According to a collision-limit estimate on ωB97M(2)//PBE0-D3(BJ), the gas-phase reaction ZrEt3 → ZrEt2 + Et (remark: not checked against measurements; a ground state's spin is unsure) has a log10 of the upper limit to the high-pressure-limit rate constant (s⁻¹) at 200 °C of -12.2, a log10 of the upper limit to the high-pressure-limit rate constant (s⁻¹) at 300 °C of -6.9 and a log10 of the upper limit to the high-pressure-limit rate constant (s⁻¹) at 400 °C of -3.2.
According to r2SCAN meta-GGA, SiGe (F-43m) with In on 1.56% of the Si sites (3.7×10²⁰ cm⁻³) (ordered alloy, periodic array of neutral dopants, at the undoped r2SCAN lattice, no spin-orbit coupling) (remark: the same calculation in HSE06 missed its lab check) has a hole optical effective mass of 0.319 m0 and an ω_p (unscreened) of 1.26 eV.